Simulation summary

## m-HfO2, As_{O} center, 3-coordinate O site, mean O–Hf bond length 2.08 Å, spin-only moments 0 μB (charge +3) and 1 μB (charge +2), charge +3 in a higher-lying local minimum
DD-r²SCAN results
remark: it has rearranged away from the named sites; one charge is never the lowest (negative U); the host also self-traps holes; such values missed their lab check
vertical photoluminescence energy for hole capture at charge +2: 1.46 eV
vertical hole photoionization energy of the defect in charge state +3: 4.88 eV